DFT results

formula & symmetry & case & method & remark & result & experiment \\
\hline
Ga2AsN & Cm & (010) surface, 10.7 Å film & DFT (PBE) & - & valence band maximum below the vacuum level 5.3 eV & - \\
tetragonal BaNi2As2 & #139 & - & DFT (PBE) & - & lattice parameter a 4.152 Å; c 11.90 Å; crystallographic density Dx 6.552 g/cm^3; mean distance to the closest neighbouring atom 2.586 Å; shortest interatomic distance 2.367 Å & a = 4.136, c = 11.66 Å (ThCr2Si2 type, single crystal, 200 K, single-crystal neutron diffraction) \\
GeSi5(11-20) & #156 & hydrogen-terminated film, 7.8 Å thick & HSEsol & - & calculated direct gap Eg,dir 1.795 eV & - \\
CuBiOTe & P4/nmm & F substituting for O, 1 in 8 & SevenNet-0 (machine-learned potential) & - & ΔE_sub -0.1 eV & - \\
Zr3C2 & #167 & - & r2SCAN meta-GGA & - & lattice parameter a 5.748 Å; c 16.24 Å & - \\
Hf3S2Se2Te2 & #12 & two-dimensional structure, 2 ML & PBE+D3(BJ) & - & mean distance to the closest neighbouring atom 2.628 Å; thickness between the outermost atoms 10.28 Å; average layer-to-layer distance 6.447 Å & - \\
TaMoTe4 & #187 & neutral Te-site vacancy (VTe) (next to 3 Ta), 24-atom cell, chemical potentials of the pure elements & rev-vdW-DF2 & - & formation energy 2.4 eV & - \\
Li2TaNbO6 & #146 & Zr at the Ta position (ZrTa), 1/4 substitution & DFT (PBEsol) & - & calculated largest energy gap near the Fermi level 3.392 eV; calculated energy gap between occupied and unoccupied states 0.000 eV & - \\
BaSrTi2O6 & #123 & - & SevenNet-0 (machine-learned potential) & - & E_form -3.2 eV atom⁻¹ & - \\
ordered Mg0.875Zn0.125O & #10 & As at the O position (AsO) (site 4 of 4), 1/16 substitution & PBE+D3(BJ) & doubtful: it includes the strain energy of another functional's geometry & ΔE_sub 10.2 eV & - \\
ordered Rb0.5Na0.5F(110) & #123 & slab thickness = 5.3 Å & r2SCAN meta-GGA & - & calculated direct gap Eg,dir 5.191 eV & - \\
PtCuAl3(11-20) & #156 & slab thickness = 4.2 Å & DFT (PBE) & - & density of electronic states g(E) within roughly 0.2 eV on either side of the Fermi level 0.450 states/eV per atom & - \\
ordered GeS0.5Te0.5(010) & #8 & slab thickness = 8.1 Å & HSE06@PBE & - & calculated band-gap energy 1.5 eV & - \\
BeGeAs2(11-20) & #160 & slab thickness = 3.9 Å & DFT (PBEsol) & - & valence band maximum below the vacuum level 5.4 eV & - \\
SnSi5N8 & R-3m & neutral O interstitial, 28-atom cell & r2SCAN meta-GGA & - & greatest distance moved by any host atom 0.477 Å & - \\
BiSb3Se3Te3 & #8 & - & HSE06@PBE & - & calculated band-gap energy 0.3 eV & - \\